Simulation summary

formula, symmetry, system, theory, remark, result
beta-Ga2O3, C2/m, "pair made of the oxygen self-interstitial and a silicon atom occupying a gallium lattice site, charge 0, spin 1/2, on the Ga site with 4 O at a mean 1.84 Å, about C1 symmetry, nucleus: O with 3 Ga at 1.81 to 1.94 Å, 4.43 Å from the atom with the most spin", DD-PBE0 on HSE06 geometries, this charge is never the stable one, Fermi contact hyperfine coupling a_iso of ¹⁷O -11.1 MHz; anisotropic ¹⁷O hyperfine coupling constant b (A∥ = a + 2b) -2.92 MHz; ¹⁷O quadrupole coupling constant 6.47 MHz; net unpaired spin inside the atomic Voronoi polyhedron 0.016 electrons
monoclinic HfO2, -, "pair made of a nitrogen atom occupying an oxygen lattice site and a fluorine atom occupying an oxygen lattice site, charge -1, spin 1/2, on the O site with 4 Hf at a mean 2.20 Å and the O site with 3 Hf at a mean 2.08 Å, about C1 symmetry, nucleus: O with 4 Hf at 2.12 to 2.29 Å, 2.13 Å from the atom with the most spin", HSE06, -, Fermi contact hyperfine coupling a_iso of ¹⁷O -3.84 MHz; anisotropic ¹⁷O hyperfine coupling constant b (A∥ = a + 2b) -7.00 MHz; ¹⁷O quadrupole coupling constant 0.36 MHz; EFG asymmetry (Vxx − Vyy)/Vzz 0.62; net unpaired spin inside the atomic Voronoi polyhedron 0.089 electrons; p-projected spin magnetization within the atom's PAW sphere 0.021 electrons